DFT results

compound & case & method & remark & ¹⁷O C_Q [MHz] \\
\hline
amorphous InGaZnO$_4$ & O atom (bonded to 1 In, 1 Ga and 1 Zn; 3.92 Å from the defect) at an O vacancy holding one H (charge +1; as H on metal; the missing O was bonded to 2 Ga and 1 Zn; nearest metals Zn at 2.2 Å, Ga at 2.2 Å, Ga at 2.4 Å, Zn at 2.8 Å and Ga at 3.2 Å) & HSE06 on r2SCAN geometries & such values missed their lab check; a learned potential made the glass & 3.54 \\